formula & case & theory & remark & valence band offset relative to the wurtzite phase (anion-aligned) [eV] & CBO with respect to the wurtzite phase (anion-aligned, positive if higher than in wurtzite) [eV] \\
\hline
Be/Si co-doped zinc-blende AlN (8.33% Be and 8.33% Si, as fractions of cation sites) & fully relaxed, single Al$_{40}$Be$_{4}$Si$_{4}$N$_{48}$ SQS & HSE06 on r2SCAN+rVV10 geometries & not checked against measurements & 0.00 & -1.31 \\
selenium-substituted Zn$_{0.67}$Mg$_{0.33}$O in the layered hexagonal structure held planar, with 2.08% of anion sites occupied by Se & fully relaxed, single Zn$_{32}$Mg$_{16}$O$_{47}$Se SQS & HSE06 on r2SCAN+rVV10 geometries & not checked against measurements & 0.12 & 0.10 \\
In/Lu co-doped zinc-blende AlN (8.33% In and 8.33% Lu, as fractions of cation sites) & fully relaxed, single Al$_{40}$In$_{4}$Lu$_{4}$N$_{48}$ SQS & HSE06 on r2SCAN+rVV10 geometries & not checked against measurements & -0.05 & -0.30 \\
AlN with dual cation substitution by Be (8.33%) and Ti (8.33%) in the layered-hexagonal (h-BN-type) phase, layers held planar & fully relaxed, single Al$_{40}$Be$_{4}$Ti$_{4}$N$_{48}$ SQS & HSE06 on r2SCAN+rVV10 geometries & not checked against measurements & 1.09 & 0.21 \\
Mg+Sn co-substituted rocksalt AlN (cation-site fractions: 16.7% Mg, 16.7% Sn) & fully relaxed, single Al$_{32}$Mg$_{8}$Sn$_{8}$N$_{48}$ SQS & HSE06 on r2SCAN+rVV10 geometries & not checked against measurements & -0.11 & 1.31 \\
zinc blende ZnO doped with Al on 4.17% of cation sites, charge-compensated by cation vacancies on 2.08% of cation sites & fully relaxed, single Zn$_{45}$Al$_{2}$O$_{48}$ SQS & HSE06 on r2SCAN+rVV10 geometries & not checked against measurements & -0.12 & -0.12 \\
Zn+Hf co-substituted rocksalt Al$_{0.75}$Sc$_{0.25}$N (cation-site fractions: 2.08% Zn, 2.08% Hf) & fully relaxed, single Al$_{34}$Sc$_{12}$HfZnN$_{48}$ SQS & HSE06 on r2SCAN+rVV10 geometries & not checked against measurements & 0.88 & -0.94 \\
scandium-doped, cation-deficient ZnO, hexagonal BN-like polymorph with planarity enforced, 12.5% dopant and 6.25% compensating vacancies on cation sites & fully relaxed, single Zn$_{39}$Sc$_{6}$O$_{48}$ SQS & HSE06 on r2SCAN+rVV10 geometries & not checked against measurements & -0.12 & 0.03 \\
ZnO with 8.33% cation-site Co doping in the layered-hexagonal (h-BN-type) phase, layers held planar & fully relaxed, single Zn$_{44}$Co$_{4}$O$_{48}$ SQS & HSE06 on r2SCAN+rVV10 geometries & not checked against measurements & -0.14 & 0.06 \\
rock salt GaN with Mg on 12.5% of the cation sites and Sn on 12.5% of the cation sites & stress-free, one quasi-random Ga36Mg6Sn6N48 cell & HSE06 on r2SCAN+rVV10 geometries & not checked against measurements & -0.23 & -0.20 \\
Zn/Mo co-doped zinc-blende GaN (25% Zn and 8.33% Mo, as fractions of cation sites) & fully relaxed, single Ga$_{32}$Zn$_{12}$Mo$_{4}$N$_{48}$ SQS & HSE06 on r2SCAN+rVV10 geometries & not checked against measurements; an electronic state is unsure & -0.48 & 0.18 \\
zinc blende BeO doped with 8.33% Mg on the cation sites & fully relaxed, single Be$_{44}$Mg$_{4}$O$_{48}$ SQS & HSE06 on r2SCAN+rVV10 geometries & not checked against measurements & -0.05 & -0.35 \\
sulfur-substituted Zn$_{0.67}$Mg$_{0.33}$O in the layered hexagonal structure held planar, with 4.17% of anion sites occupied by S & fully relaxed, single Zn$_{32}$Mg$_{16}$O$_{46}$S$_{2}$ SQS & HSE06 on r2SCAN+rVV10 geometries & not checked against measurements & 0.32 & 0.10 \\
Ca/Nb co-doped zinc-blende GaN (33.3% Ca and 16.7% Nb, as fractions of cation sites) & fully relaxed, single Ga$_{24}$Ca$_{16}$Nb$_{8}$N$_{48}$ SQS & HSE06 on r2SCAN+rVV10 geometries & not checked against measurements & 0.00 & -0.36 \\
Be/Ti co-doped zinc-blende AlN (12.5% Be and 12.5% Ti, as fractions of cation sites) & fully relaxed, single Al$_{36}$Be$_{6}$Ti$_{6}$N$_{48}$ SQS & HSE06 on r2SCAN+rVV10 geometries & not checked against measurements & -0.38 & 0.07 \\